[HSE06] Cd2HfSnO6 (P21/c, #14) (remark: doubtful: it includes the strain energy of another functional's geometry): formation energy referenced to the Pnma phases of CdSnO3 and CdHfO3 = -4.997 meV per atom